{"compound": "aqueous cleavage of the Si-Si bond of SiH(NH2)2-SiH3 (a cluster model of silicon-rich nitride) by HF2⁻", "system": "associative attack at 1 molar etchant, with 3 more water molecules included explicitly", "method": "ωB97M-V/SMD//B3LYP-D4", "remark": "this method missed its lab check", "G(TS4) − G(separated reactants) for H transfer at 25 °C [kJ mol⁻¹]": -5.2, "product-complex free energy at 25 °C, referenced to the free reactants [kJ mol⁻¹]": -136.0}
{"compound": "NH3-aided reaction of Si(NH2)3-N(SiH3)2 (SiN cluster model) with liquid water to break the Si-N bond", "system": "associative attack at 1 molar etchant, with 3 more water molecules included explicitly", "method": "ωB97M-V/SMD//B3LYP-D4", "remark": "this method missed its lab check", "G(TS4) − G(separated reactants) for H transfer at 25 °C [kJ mol⁻¹]": 61.6, "ΔG(separated reactants → adduct Int4) at 25 °C [kJ mol⁻¹]": 48.2, "Gibbs energy change from the separated reactants to the fifth transition state (Si–N bond rupture) at 25 °C [kJ mol⁻¹]": 48.4, "product-complex free energy at 25 °C, referenced to the free reactants [kJ mol⁻¹]": -30.5}
{"compound": "the aqueous cleavage of the Si-N bond of SiF3-NHSiH3 (a cluster model of silicon nitride) by water (helped by H2SO4)", "system": "3 further explicit waters, etchant at 1 mol/L, its parts already together, associative path", "method": "ωB97M-V/C-PCM//B3LYP-D4", "remark": "this method missed its lab check; in ωB97M-V/SMD it lies below a neighboring minimum, so is no barrier from that side", "Gibbs free energy of the fourth transition state (2 H transfers) relative to the separated reactants at 25 °C [kJ mol⁻¹]": -9.1}
{"compound": "aqueous cleavage of the Al-O bond of Al(OH)2(H2O)-OSi(OH)3 (a cluster model of a silicate of Al) by HF2⁻ with NH4⁺", "system": "3 additional explicit water molecules, 1 M preassociated etchant, incoming ligand binds to the metal first", "method": "r2SCAN-D4/SMD//B3LYP-D4", "remark": "this method missed its lab check; in ωB97M-V/SMD it lies below a neighboring minimum, so is no barrier from that side; includes the metal's uptake of water; the metal may hold too few waters; forms with a further bridge, which can be much lower, were left out", "G(TS4) − G(separated reactants) for Al-O cleavage at 25 °C [kJ mol⁻¹]": -53.0}
{"compound": "aqueous H2O2 etch step on an oxidized Ti nitride surface (cluster Ti(OH)3-NHTi(OH)3, Ti-N bond broken, O-O bond kept)", "system": "microsolvated by 3 extra waters, 1 mol/L etchant, metal binds the entering ligand first", "method": "ωB97M-V/C-PCM//B3LYP-D4", "remark": "this method missed its lab check; includes the metal's uptake of water; the metal may hold too few waters; forms with a further bridge, which can be much lower, were left out", "G(TS4) − G(separated reactants) for Ti-N cleavage at 25 °C [kJ mol⁻¹]": -29.3, "product-complex free energy at 25 °C, referenced to the free reactants [kJ mol⁻¹]": -81.9}
{"compound": "aqueous cleavage of the Si-N bond of Si(NH2)2(OH)-NHSiH3 (a cluster model of silicon nitride) by water (helped by acetic acid)", "system": "associative attack at 1 molar etchant, with 3 more water molecules included explicitly", "method": "PBE0-D3(BJ)/SMD//B3LYP-D4", "remark": "this method missed its lab check", "Gibbs energy change from the isolated reactants to the fourth transition state (silicon–oxygen bond formation) at 25 °C [kJ mol⁻¹]": -5.1, "ΔG(separated reactants → adduct Int4) at 25 °C [kJ mol⁻¹]": -10.8, "free energy of intermediate 5 (adduct) at 25 °C with respect to the separated reactants [kJ mol⁻¹]": -13.1, "Gibbs energy of the sixth transition state relative to the separated reactants (2 H transfers, 25 °C) [kJ/mol]": -1.8, "free-energy change for forming the sixth intermediate (adduct) from the separated reactants at 25 °C [kJ mol⁻¹]": -42.2, "Gibbs energy of the seventh transition state relative to the separated reactants (Si-N breaks, 25 °C) [kJ/mol]": -23.1}
{"compound": "water-induced splitting of the Si–N linkage of SiF3-NHSiH3 (a molecular model of silicon nitride) in aqueous media", "system": "+3 explicit H2O, pure H2O, associative", "method": "ωB97M-V/SMD//B3LYP-D4", "remark": "this method missed its lab check; no saddle was found, so a constrained structure stands in for it", "G(TS4) − G(separated reactants) for Si-N cleavage at 25 °C [kJ mol⁻¹]": -4.7}
{"compound": "aqueous Si-N scission of SiF3-NHSiH3 (SiN cluster model) by 2 HF", "system": "microsolvated by 3 additional H2O, c(preassociated etchant) = 1 mol/L, associative path", "method": "ωB97M-V/C-PCM//B3LYP-D4", "remark": "this method missed its lab check; no saddle was found, so a constrained structure stands in for it", "G(TS4) − G(separated reactants) for Si-N cleavage at 25 °C [kJ mol⁻¹]": -4.9}
{"compound": "hydrolytic scission of the Si–Si bond of the silicon model cluster Si(SiH3)F2-SiH3 in water with assistance from ethylenediamine (EDA)", "system": "associative attack at 1 molar etchant, with 3 more water molecules included explicitly", "method": "PBE0-D3(BJ)/SMD//B3LYP-D4", "remark": "this method missed its lab check", "G(TS4) − G(separated reactants) for H transfer at 25 °C [kJ mol⁻¹]": -11.0, "product-complex free energy at 25 °C, referenced to the free reactants [kJ mol⁻¹]": -121.3}
{"compound": "rupture of the Si–N linkage upon OH⁻ attack on Si(NH2)3–NHSi(NH2)3 (a molecular model of silicon nitride) in aqueous media", "system": "associative attack at 1 molar etchant, with 3 more water molecules included explicitly", "method": "ωB97M-V/C-PCM//B3LYP-D4", "remark": "this method missed its lab check", "Gibbs energy of the fourth transition state relative to the separated reactants (Si-N breaks and 2 H transfers, 25 °C) [kJ/mol]": 87.5, "product-complex free energy at 25 °C, referenced to the free reactants [kJ mol⁻¹]": -12.5}
{"compound": "Si–N bond cleavage in the silicon nitride cluster model Si(NH2)3-NH2 by HF with H3PO4 in aqueous solution", "system": "microsolvated by 3 additional H2O, c(preassociated etchant) = 1 mol/L, associative path", "method": "r2SCAN-D4/SMD//B3LYP-D4", "remark": "this method missed its lab check", "G(TS4) − G(separated reactants) for Si-N cleavage at 25 °C [kJ mol⁻¹]": -117.5, "product-complex free energy at 25 °C, referenced to the free reactants [kJ mol⁻¹]": -176.3}
{"compound": "aqueous Ge–O bond hydrolysis in the SiGe oxide cluster model Ge(OH)3-OSi(OH)3", "system": "+3 explicit H2O, pure H2O, associative", "method": "ωB97M-V/SMD//B3LYP-D4", "remark": "this method missed its lab check; the vibrations don't confirm a saddle", "G(TS4) − G(separated reactants) for Ge-O cleavage at 25 °C [kJ mol⁻¹]": 37.4}
{"compound": "Si-H oxidation of Si(OH)F2-H by CH3COOOH(aq)", "system": "3 extra explicit H2O, [etchant] = 1 M, multistep oxidation pathway", "method": "PBE0-D3(BJ)/SMD//B3LYP-D4", "remark": "this method missed its lab check", "Gibbs energy of the fourth transition state relative to the separated reactants (H-O forms, Si-H breaks and O-O breaks, 25 °C) [kJ/mol]": 72.6, "product-complex free energy at 25 °C, referenced to the free reactants [kJ mol⁻¹]": -436.5}
{"compound": "cleavage of the Si–N bond of the silicon nitride cluster model Si(NH2)2(OH)-N(SiH3)2 by HF in aqueous solution", "system": "associative attack at 1 molar etchant, with 3 more water molecules included explicitly", "method": "PBE0-D3(BJ)/SMD//B3LYP-D4", "remark": "this method missed its lab check; in ωB97M-V/SMD it lies below a neighboring minimum, so is no barrier from that side", "G(TS4) − G(separated reactants) for H transfer at 25 °C [kJ mol⁻¹]": 5.7}
{"compound": "H3O⁺-assisted Si–O bond cleavage by HF in the low-k organosilicate cluster model Si(CH3)(OH)2-OSi(OH)3 in aqueous solution", "system": "microsolvated by 3 additional H2O, c(preassociated etchant) = 1 mol/L, associative path", "method": "PBE0-D3(BJ)/SMD//B3LYP-D4", "remark": "this method missed its lab check", "G(TS4) − G(separated reactants) for Si-O cleavage at 25 °C [kJ mol⁻¹]": 48.9, "product-complex free energy at 25 °C, referenced to the free reactants [kJ mol⁻¹]": 7.2}
{"compound": "the aqueous cleavage of the Si-N bond of Si(NH2)(OH)2-NHSiH3 (a cluster model of silicon nitride) by OH⁻", "system": "3 further explicit waters, etchant at 1 mol/L, associative path", "method": "LC-ωPBE-D3(BJ)/SMD//B3LYP-D4", "remark": "this method missed its lab check; in ωB97M-V/SMD it lies below a neighboring minimum, so is no barrier from that side", "G(TS4) − G(separated reactants) for H transfer at 25 °C [kJ mol⁻¹]": 40.8, "Gibbs energy of the fifth transition state relative to the separated reactants (Si-N breaks and H transfer, 25 °C) [kJ/mol]": 43.9}
{"compound": "rupture of the Si–O linkage of SiF3-OSiH3 (a molecular model of SiO2) in water on attack by HO2⁻ (whose O–O linkage stays intact)", "system": "associative attack at 1 molar etchant, with 3 more water molecules included explicitly", "method": "LC-ωPBE-D3(BJ)/SMD//B3LYP-D4", "remark": "this method missed its lab check", "Gibbs free energy of the fourth transition state (3 H transfers) relative to the separated reactants at 25 °C [kJ mol⁻¹]": -14.1, "ΔG(separated reactants → adduct Int4) at 25 °C [kJ mol⁻¹]": -26.4, "product-complex free energy at 25 °C, referenced to the free reactants [kJ mol⁻¹]": -45.0}
{"compound": "Si–O bond cleavage in SiF3-OSi(OH)3 (SiO2 cluster model) by HF2⁻ and NH4⁺ in aqueous solution", "system": "microsolvated by 3 additional H2O, c(preassociated etchant) = 1 mol/L, associative path", "method": "LC-ωPBE-D3(BJ)/SMD//B3LYP-D4", "remark": "this method missed its lab check", "G(TS4) − G(separated reactants) for Si-O cleavage at 25 °C [kJ mol⁻¹]": -15.4, "product-complex free energy at 25 °C, referenced to the free reactants [kJ mol⁻¹]": -20.2}
{"compound": "aqueous Si-N acid hydrolysis of Si(NH2)(OH)2-NHSiH3 (SiN cluster model) with H3O⁺", "system": "associative attack at 1 molar etchant, with 3 more water molecules included explicitly", "method": "ωB97M-V/C-PCM//B3LYP-D4", "remark": "this method missed its lab check", "G(TS4) − G(separated reactants) for Si-N cleavage at 25 °C [kJ mol⁻¹]": -33.5, "product-complex free energy at 25 °C, referenced to the free reactants [kJ mol⁻¹]": -59.4}
{"compound": "Si-N bond breaking by HF2⁻(aq) in SiCN modeled as a Si(NH2)3-NHSi(CH3)3 cluster", "system": "associative attack at 1 molar etchant, with 3 more water molecules included explicitly", "method": "r2SCAN-D4/SMD//B3LYP-D4", "remark": "this method missed its lab check", "G(TS4) − G(separated reactants) for Si-N cleavage at 25 °C [kJ mol⁻¹]": 2.1, "product-complex free energy at 25 °C, referenced to the free reactants [kJ mol⁻¹]": -26.8}
{"compound": "Si–Si bond-breaking reaction in H2O solution between the HF2⁻ anion and the SiF-Si backbond of the H-saturated Si9 single-dimer cluster representing the Si(100) surface", "system": "associative attack at 1 molar etchant, with 3 more water molecules included explicitly", "method": "LC-ωPBE-D3(BJ)/SMD//B3LYP-D4", "remark": "this method missed its lab check; in ωB97M-V/SMD it lies below a neighboring minimum, so is no barrier from that side", "Gibbs free energy of the fourth transition state (2 H transfers) relative to the separated reactants at 25 °C [kJ mol⁻¹]": 71.8}
{"compound": "wet-etch reaction in which aqueous HF2⁻ breaks the Si-Si bond of silicon modeled as a SiHF2-SiH3 cluster", "system": "associative attack at 1 molar etchant, with 3 more water molecules included explicitly", "method": "PBE0-D3(BJ)/SMD//B3LYP-D4", "remark": "this method missed its lab check; in ωB97M-V/SMD it lies below a neighboring minimum, so is no barrier from that side", "Gibbs free energy of the fourth transition state (2 H transfers) relative to the separated reactants at 25 °C [kJ mol⁻¹]": 19.4}
{"compound": "Si-O bond breaking by HF2⁻(aq) in SiO2 modeled as a Si(OH)F2-OSiH3 cluster", "system": "associative attack at 1 molar etchant, with 4 more water molecules included explicitly", "method": "LC-ωPBE-D3(BJ)/SMD//B3LYP-D4", "remark": "this method missed its lab check", "G(TS4) − G(separated reactants) for Si-O cleavage at 25 °C [kJ mol⁻¹]": 14.3, "product-complex free energy at 25 °C, referenced to the free reactants [kJ mol⁻¹]": -9.7}
{"compound": "the aqueous cleavage of the Si-N bond of SiH2(NH2)-NHSiH3 (a cluster model of hydrogen-rich nitride or polysilazane) by HF with H3O⁺", "system": "3 further explicit waters, etchant at 1 mol/L, its parts already together, associative path", "method": "r2SCAN-D4/SMD//B3LYP-D4", "remark": "this method missed its lab check; in ωB97M-V/SMD it lies below a neighboring minimum, so is no barrier from that side", "G(TS4) − G(separated reactants) for H transfer at 25 °C [kJ mol⁻¹]": -74.5}
{"compound": "aqueous cleavage of the Si-O bond of Si(CH(CH3)2)(OH)2-OSiH3 (a cluster model of a low-k film or a silane's monolayer) by HF with H3O⁺", "system": "microsolvated by 3 additional H2O, c(preassociated etchant) = 1 mol/L, associative path", "method": "r2SCAN-D4/SMD//B3LYP-D4", "remark": "this method missed its lab check; in ωB97M-V/SMD it lies below a neighboring minimum, so is no barrier from that side", "G(TS4) − G(separated reactants) for Si-O cleavage at 25 °C [kJ mol⁻¹]": 46.3}
{"compound": "the aqueous cleavage of the Si-N bond of Si(OH)3-NHSiH3 (a cluster model of silicon nitride) by F⁻", "system": "3 further explicit waters, etchant at 1 mol/L, associative path", "method": "ωB97M-V/C-PCM//B3LYP-D4", "remark": "this method missed its lab check", "G(TS4) − G(separated reactants) for Si-N cleavage at 25 °C [kJ mol⁻¹]": 46.6, "product-complex free energy at 25 °C, referenced to the free reactants [kJ mol⁻¹]": -6.9}
{"compound": "aqueous Si-N scission with the HF/H3O⁺ pair as the etchant (Si(NH2)3-NHBH2 cluster for SiBN)", "system": "microsolvated by 3 additional H2O, c(preassociated etchant) = 1 mol/L, associative path", "method": "PBE0-D3(BJ)/SMD//B3LYP-D4", "remark": "this method missed its lab check", "Gibbs energy change from the isolated reactants to the fourth transition state (silicon–fluorine bond formation) at 25 °C [kJ mol⁻¹]": -74.0, "ΔG(separated reactants → adduct Int4) at 25 °C [kJ mol⁻¹]": -160.0, "Gibbs energy of the fifth transition state relative to the separated reactants (Si-N breaks and 2 H transfers, 25 °C) [kJ/mol]": -44.8, "product-complex free energy at 25 °C, referenced to the free reactants [kJ mol⁻¹]": -159.9}
{"compound": "Si–O bond cleavage in SiF3-OB(OH)2 (a borosilicate glass cluster model) by HF2⁻ in aqueous solution", "system": "associative attack at 1 molar etchant, with 3 more water molecules included explicitly", "method": "r2SCAN-D4/SMD//B3LYP-D4", "remark": "this method missed its lab check", "Gibbs energy ΔG of the fourth TS (silicon–oxygen bond cleavage and hydrogen transfer) relative to the separate reactants at 25 °C [kJ mol⁻¹]": -22.3, "product-complex free energy at 25 °C, referenced to the free reactants [kJ mol⁻¹]": -67.2}
{"compound": "H3PO4-aided reaction of Si(NH2)3-NHSi(NH2)3 (SiN cluster model) with liquid water to break the Si-N bond", "system": "associative attack at 1 molar etchant, with 3 more water molecules included explicitly", "method": "ωB97M-V/SMD//B3LYP-D4", "remark": "this method missed its lab check", "G(TS4) − G(separated reactants) for Si-N cleavage at 25 °C [kJ mol⁻¹]": -40.2, "product-complex free energy at 25 °C, referenced to the free reactants [kJ mol⁻¹]": -110.6}
{"compound": "the aqueous cleavage of the Si-N bond of Si(NH2)3-NH2 (a cluster model of silicon nitride) by water (helped by H3PO4)", "system": "3 further explicit waters, etchant at 1 mol/L, associative path", "method": "PBE0-D3(BJ)/SMD//B3LYP-D4", "remark": "this method missed its lab check", "G(TS4) − G(separated reactants) for Si-N cleavage at 25 °C [kJ mol⁻¹]": -44.6, "product-complex free energy at 25 °C, referenced to the free reactants [kJ mol⁻¹]": -135.4}
{"compound": "Si(OH)F2-OSiH3 + NH4⁺/F⁻ (aqueous Si–O cleavage, SiO2 cluster model)", "system": "microsolvated by 3 additional H2O, c(preassociated etchant) = 1 mol/L, associative path", "method": "ωB97M-V/SMD//B3LYP-D4", "remark": "this method missed its lab check; the vibrations don't confirm a saddle", "G(TS4) − G(separated reactants) for Si-O cleavage at 25 °C [kJ mol⁻¹]": 30.1}
{"compound": "aqueous Si-N bond scission in Si(NHSiH3)2F-NHSiH3 (a cluster representing silicon nitride) by HF in the presence of H3O⁺", "system": "microsolvated by 3 additional H2O, c(preassociated etchant) = 1 mol/L, associative path", "method": "PBE0-D3(BJ)/SMD//B3LYP-D4", "remark": "this method missed its lab check; in ωB97M-V/SMD it lies below a neighboring minimum, so is no barrier from that side", "G(TS4) − G(separated reactants) for H transfer at 25 °C [kJ mol⁻¹]": -32.7}